Calculated properties

* amorphous InGaZnO_x (In/Ga/Zn molar ratio 1/4/1), Ga atom (bonded to 5 O; to 6 O without the defect; 2.25 Å from the defect) at an O vacancy holding one H (charge -1; as H on metal; the missing O was bonded to 3 Ga; nearest metals Ga at 1.8 Å, Ga at 2.0 Å, Ga at 2.3 Å, In at 2.8 Å and Ga at 2.9 Å): r2SCAN (remark: such values missed their lab check; a learned potential made the glass; metals trap two of the electrons, and in HSE06 such forms are almost never as stable as charge +1; includes a lasting rearrangement of the glass) quadrupole coupling C_Q of ⁷¹Ga -15.6 MHz, field-gradient asymmetry η 0.53
* gaseous InH2(NMe3), name: dihydrido(trimethylamine)indium: ωB97X-D3(BJ) Hirshfeld charge on the In atom 0.12 e, Hirshfeld charge on each lone H on the central In -0.18 e, Hirshfeld charge on the trimethylamine ligand 0.23 e, Hirshfeld spin population on the In atom 0.76, Hirshfeld spin population on each lone H on the central In 0.09, Hirshfeld spin population on the trimethylamine ligand 0.07